A neutral gadolinium vacancy (VGd) in NaCl-type gadolinium monosulfide (32-atom cell, Gd-rich) was studied in PET-OMat-S (machine-learned potential) (remark: not the ground state), where its E_form equals 1.7 eV.
A neutral titanium interstitial (Tiᵢ) in trigonal TiSnSe₄ [P3m1, no. 156] (24-atom cell, from the pure elements) was studied in rVV10 (remark: doubtful), where its E_form equals -1.7 eV.
An atomically thin sheet of tantalum(IV) sulfide was studied in r2SCAN (remark: doubtful), where its mean density of states in a window of roughly ±0.4 eV centred on EF equals 0.601 states/eV per atom.
A gallium dopant on a mercury site (GaHg) in orthorhombic CaHg [Cmmm, no. 65] (under +1% of biaxial strain in the (110) plane, 1 in 16) was studied in vdW-DF-cx, where its mean density of states in a window of roughly ±0.4 eV centred on EF equals 0.591 states/eV per atom.
tetragonal Cu₂GaBSe₄ [I4̄, no. 82] was studied in PET-MAD-S 1.6+D3(BJ) (machine-learned potential), where its minimum optical phonon frequency ω_min at the Γ point (imaginary modes negative) equals 66.54 cm^-1.
The (101) surface of CoNiSi4 [P4/mmm] (6.2 Å film) was studied in PW91 (remark: doubtful), where its mean density of states in a window of roughly ±0.2 eV centred on EF equals 0.232 states/eV per atom.
Within LDA, a vanadium dopant on a titanium site (site 2 of 2) in orthorhombic titania [Cmmm, no. 65] (under +3% of biaxial strain in the (110) plane, 1 in 8) is found to have an a of 6.321 Å, a b of 6.634 Å, a unit cell dimension c of 3.011 Å, a mean distance between the dopant and its 6 nearest neighbours of 1.931 Å and a change in cell volume per atom of -0.450 %.
Within optB88-vdW, neutral aluminum on the scandium site (AlSc) in rhombohedral ordered YSc₀.₅Al₀.₅N₂ [R3̄m, no. 166] (32-atom cell, from the pure elements) (remark: doubtful: it includes the strain energy of another functional's geometry) is found to have an E_form of 2.2 eV.
Within PBE, the (001) surface of orthorhombic NiGe [Pnma] (11.5 Å film) is found to have a mean density of states in a window of roughly ±0.2 eV centred on EF of 0.458 states/eV per atom.
A phosphorus dopant on a silicon site (PSi) in 2H-silicon carbide [P6₃mc, no. 186] (1 in 18) was studied in PBEsol, where its a equals 3.080 Å, its unit cell dimension c equals 5.023 Å, its mean distance between the dopant and its 4 nearest neighbours equals 1.828 Å and its change in cell volume per atom equals -0.409 %.
The (110) surface of zircon (ZrSiO₄) (7.0 Å film) was studied in LDA, where its calculated direct gap Eg,dir equals 4.324 eV.
Within EAM (force field), tetragonal FeCoNi [I4mm, no. 107] is found to have a minimum optical phonon frequency ω_min at the Γ point (imaginary modes negative) of 180.3 cm^-1.
tetragonal ordered AlSb₀.₅As₀.₅ [P4̄m2, no. 115] was studied in TPSS, where its max. Γ phonon freq. (computed cell) equals 365.6 cm^-1 and its mixing energy relative to AlAs and AlSb in the F4̄3m structure equals 35.95 meV atom⁻¹.
The (010) surface of Ca2AgGe [Amm2] (7.7 Å film) was studied in PBE, where its mean density of states in a window of roughly ±0.2 eV centred on EF equals 0.603 states/eV per atom.
The neutral hydrogen interstitial (Hᵢ) in niobium metal (32-atom cell, from the pure elements) was studied in r²SCAN+SOC (remark: doubtful: it includes the strain energy of another functional's geometry), where its E_form equals -0.5 eV.
Within PET-OMat-S (machine-learned potential), trigonal CoCu₂ [P3̄m1, no. 164] is found to have a Voigt–Reuss–Hill shear modulus of 62.18 GPa, a polycrystalline Young's modulus (Hill) of 164.7 GPa, a C11 of 273.6 GPa, a C12 of 123.1 GPa, a C13 of 86.14 GPa and a C33 of 274.2 GPa.